At the r²SCAN+rVV10 level, H2O adsorbed on a full inhibitor layer of butanoic acid (bound by nPrCOOH + OH* → C4H7O2* + H2O; 5.0 per nm²) on amorphous HfO2 with 6.7 OH/nm² (1.19 nm² periodic slab model) (remark: one patch of a glass that a learned potential made) shows a closest O···Hf contact, O of the molecule to Hf of the surface of 2.37 Å, a closest H···O contact, H of the molecule to O of the surface of 1.83 Å and a net Bader charge on the adsorbed molecule of 0.01 e.